Computed values

- 4H-SiC (P63mc), vanadium (V, which isn't a vacancy) on Si's site next to interstitial F, 4H polytype, charge +1, Cs symmetry, atom: the defect's F, with 1 C and 1 V as neighbours: r²SCAN (remark: further local modes may be missing) highest single-atom vibrational wavenumber with all other atoms frozen 776 cm^-1, middle principal Einstein frequency of the atom with the rest of the lattice held fixed 247 cm^-1, lowest principal Einstein frequency of the atom with the rest of the lattice held fixed 174 cm^-1